First-principles data

Within transition-state theory on HSE06-D3(BJ)//r2SCAN+rVV10 (no better than guessing on published processes), the initial uptake of (benzene)(1,3-cyclohexadiene)ruthenium with no inhibitor on amorphous Si3N4 with NH2 and NH site densities of 4.3 and 4.3 nm⁻², respectively, vs. amorphous SiO2 with an OH site density of 4.1 nm⁻² (precursor at 10 Pa) (remark: r2SCAN+rVV10 missed its lab check on sticking probabilities; first steps on ideal surfaces, not a film's selectivity; one patch of a glass that a learned potential made; the limits are for a further step that takes 1 s or no time; the slab has a lower form; this approach missed its lab check on selectivity; uptake on Si3N4 may be too low; uptake on SiO2 may be too low) is found to have a lower-bound log₁₀ uptake-rate ratio, Si3N4/SiO2, at 150 °C of -17.8, a lower-bound log₁₀ uptake-rate ratio, Si3N4/SiO2, at 250 °C of -17.1, a lower-bound log₁₀ uptake-rate ratio, Si3N4/SiO2, at 350 °C of -15.8, an upper limit of log10 of the uptake rate on Si3N4 over that on SiO2 at 150 °C of -11.4, an upper limit of log10 of the uptake rate on Si3N4 over that on SiO2 at 250 °C of -6.4 and an upper limit of log10 of the uptake rate on Si3N4 over that on SiO2 at 350 °C of -3.1.